{"compound": "α-Si3N4", "space_group": "No. 159", "system": "Bi at the Si position (Bi_Si), Wyckoff 6c, CN = 4 (N), d_avg = 1.74 Å", "method": "HSE06", "remark": "a further charge may be stable; this method missed its lab check", "highest stable charge [e]": 1}
{"compound": "Al", "space_group": "Fm-3m", "system": "Hf on Al's site", "method": "r²SCAN", "remark": "the same calculation in PBEsol missed its lab check", "relaxation volume [Å³]": 7.3, "slope of the formation energy with tensile biaxial strain in the (111) plane [meV/%]": -50, "slope of the formation energy with tensile strain under uniaxial stress along [100] [meV/%]": -14}
{"compound": "Rh(111) with adsorbed CH3NHCH2", "method": "rev-vdW-DF2", "remark": "this method missed its lab check", "formation energy (against CH4(g), NH3(g) and H2(g)) [eV]": 0.85}
{"compound": "clean Ru(0001)", "system": "O atom (bonded to C, and to Ru of the surface; accepting an H bond from O) of intact adsorbed acetylacetone (enol), coverage = 0.99/nm2", "method": "PBEsol ΔSCF on r2SCAN+rVV10 geometries", "remark": "its lab check passed, but had no case like this", "core-level O 1s binding energy (from the Fermi level, calibrated to one measured line) [eV]": 531.28}
{"compound": "(-111)-oriented monoclinic ZrO2 after surface hydroxylation (4.5 × 10¹⁴ OH/cm² in bridging sites)", "system": "C atom (in C5H7O2; bonded to H and 2 C) of reacted acetylacetone (enol) (split into C5H7O2 (on Zr) and H (on O)), coverage = 0.75/nm2", "method": "r2SCAN ΔSCF on r2SCAN+rVV10 geometries", "remark": "its lab check passed, but had no case like this; other products may be lower", "core-level C 1s binding energy (from the vacuum level of the adsorbate-free surface, calibrated to one measured line) [eV]": 289.00}
{"compound": "a-Si:H (10% H, H12Si108 cell)", "system": "one HF molecule, most favorable site in one cell, center to nearest glass atom 2.22 Å before insertion, shortest contact after insertion 1.47 Å for H–H, no thermal motion", "method": "r2SCAN+rVV10", "remark": "a learned potential made the glass; for the intact gas, which may also react with the glass", "harmonic wavenumber of the guest with the glass held still (highest mode) [cm-1]": 3560, "harmonic wavenumber of the guest with the glass held still (2nd highest mode) [cm-1]": 450, "harmonic wavenumber of the guest with the glass held still (3rd highest mode) [cm-1]": 430, "harmonic wavenumber of the guest with the glass held still (4th highest mode) [cm-1]": 170, "harmonic wavenumber of the guest with the glass held still (5th highest mode) [cm-1]": 80, "harmonic wavenumber of the guest with the glass held still (6th highest mode) [cm-1]": 70}
{"compound": "clean W(110)", "system": "p-toluidine adsorbed, 1.13 nm² surface unit cell", "method": "transition-state theory on rev-vdW-DF2//r2SCAN+rVV10", "remark": "this method missed its lab check on desorption", "Arrhenius activation energy of molecular desorption (250 °C) [eV]": 3.31, "log10 of the rate constant of molecular desorption in s⁻¹ (150 °C)": -19.1, "log10 of the rate constant of molecular desorption in s⁻¹ (250 °C)": -11.5, "log10 of the rate constant of molecular desorption in s⁻¹ (350 °C)": -6.4, "log10 of the rate constant of molecular desorption in s⁻¹ (450 °C)": -2.8}
{"compound": "reaction TaCp(NH)(CO)* → TaCpN(CO)* + H* on N-terminated ε-TaN(10-11)", "method": "optB88-vdW//rev-vdW-DF2", "remark": "this method puts whole depositions too far uphill", "reaction energy (each species adsorbed separately) [eV]": -0.31}
{"compound": "pair of neutral Ag and I atoms in vacuum", "system": "pair energy minus the sum of the isolated-atom energies, lowest state found", "method": "scalar-relativistic CCSD(T)", "remark": "not checked against measurements; less sure, as one determinant describes the pair poorly", "interaction energy (0.9 Å apart) [eV]": 449.2}
{"compound": "pair of neutral Ti and Br atoms in vacuum", "system": "pair energy minus the sum of the isolated-atom energies, lowest state found", "method": "scalar-relativistic MP2", "remark": "not checked against measurements", "interaction energy (0.4 Å apart) [eV]": 2615.7, "interaction energy (0.45 Å apart) [eV]": 1828.2, "interaction energy (0.5 Å apart) [eV]": 1316.7, "interaction energy (0.6 Å apart) [eV]": 744.8, "interaction energy (0.7 Å apart) [eV]": 457.8, "interaction energy (0.8 Å apart) [eV]": 291.6}
{"compound": "(110)-oriented silicon terminated with one hydrogen per topmost surface atom", "system": "reaction Si-H* + PH2(tBu) → Si-PH2* + isobutane (PH2(tBu) = (tert-butyl)phosphine), 1.25 nm² surface unit cell", "method": "optB88-vdW//r2SCAN+rVV10", "remark": "r2SCAN+rVV10 missed its lab check on barriers; from a constrained structure, not a true saddle", "activation barrier (from the adsorbed state) [eV]": 3.42, "transition-state energy (relative to the separated reactants) [eV]": 3.00}
{"compound": "H-loss channel forming GeH2(NiPr2)⁻ in DEA to gaseous GeH3(NiPr2)", "method": "B2GP-PLYP-D3(BJ)//ωB97X-D3(BJ)", "remark": "not checked against measurements", "thermochemical threshold energy at 0 K [eV]": 1.85}
{"compound": "the reaction CH3N* → CH3* + N* on Mo(110)", "method": "RPBE//rev-vdW-DF2", "activation barrier from the adsorbed reactant [eV]": 1.59}
{"compound": "diamond-cubic Ge", "system": "substitutional Cr impurity (Cr_Ge), charge state -1, 3 unpaired electrons, free-carrier scattering neglected, defect concentration 1 × 10²⁰ cm⁻³", "method": "r2SCAN + T-matrix and Boltzmann transport", "remark": "this method missed its lab check on dopants that give free carriers; leaves out scattering by the defect's spin or reorientation", "mean phonon-defect scattering rate (0.5 THz) [ns⁻¹]": 1.3, "mean phonon-defect scattering rate (1 THz) [ns⁻¹]": 210, "mean phonon-defect scattering rate (1.5 THz) [ns⁻¹]": 74, "mean phonon-defect scattering rate (2 THz) [ns⁻¹]": 82, "mean phonon-defect scattering rate (3 THz) [ns⁻¹]": 69, "mean phonon-defect scattering rate (4 THz) [ns⁻¹]": 11}
{"compound": "3C-SiC (F-43m) with As on 1.56% of the C sites (7.6×10²⁰ cm⁻³)", "system": "periodic array of neutral dopants, at the undoped r2SCAN lattice, no spin-orbit coupling", "method": "HSE06 on r2SCAN geometries", "remark": "not checked against measurements", "shift of the valence band edge on doping (aligned at the host's cores) [eV]": 0.029, "spectral weight kept by the valence band edge [%]": 93, "share of the valence band edge on As [%]": 4.8, "shift of the conduction band edge on doping (aligned at the host's cores) [eV]": -0.091, "spectral weight kept by the conduction band edge [%]": 99, "share of the conduction band edge on As [%]": 1.4}
{"compound": "reaction SiOC(CH3)(CHC(CH3)(O))* → acac* + Si* on Si-terminated MnP-type RhSi(011) (axes b < a < c)", "system": "acac: acetylacetonate", "method": "harmonic transition-state theory on r2SCAN+rVV10//rev-vdW-DF2", "remark": "the same calculation in rev-vdW-DF2 missed its lab check on barriers", "log10 of the forward rate constant in s⁻¹ (200 °C)": 2.4, "log10 of the forward rate constant in s⁻¹ (300 °C)": 4.5, "log10 of the forward rate constant in s⁻¹ (400 °C)": 6.0, "log10 of the backward rate constant in s⁻¹ (300 °C, per site at unit coverages)": 6.4}